CaCu5-type Ni5Yb by r²SCAN → magnetisation 0.41 T, spin polarisation at Fermi level -79 % [experiment: saturation moment per atom = 0.6 μB (CaCu5 type, along c, saturation moment per rare earth ion, Ni non-magnetic)]